Computed values

InAl4P3Sb2 (R3m), (11-20) surface, 6.2 Å film; sX-LDA; ionization potential (IP) 5.5 eV
bismuth selenobromide (No. 186), two-dimensional structure, 2L; MS2 (remark: doubtful); ionization potential (IP) 6.6 eV
ordered InP<sub>0.75</sub>As<sub>0.25</sub>, slab model of the (11-20) surface, ~10 Å thick ({110} of the parent cubic lattice), outermost As replaced by Sb; HSEsol; ionization potential (IP) 5.4 eV
silver sulfide (No. 19), (001)-oriented surface, 3.5 Å thick film; HSE; ionization potential (IP) 5.0 eV